First-principles data

Task: estimate the rev-vdW-DF2 result for Si2Cl6 on Ni/Si-terminated NiSi(111) at an initial Ni adatom coverage of 7.8 × 10¹⁴ cm⁻² (periodic surface cell of 1.16 square nanometres) (remark: an adsorbed state may be short-lived).
Answer: smallest bond length between Cl of the adsorbate and Ni of the surface 2.36 angstrom, longest Cl-Si bond length in the adsorbate 2.11 angstrom and Si-Si bond length of the adsorbed species 2.39 angstrom